We ran SevenNet-l3i5 (machine-learned potential) on a neutral Pt vacancy defect (next to 2 Co, 8 Pt and 2 Sn) in SnPt₆Co (P4/mmm) (32-atom cell, from the pure elements) and found that its defect formation energy is 0.8 eV.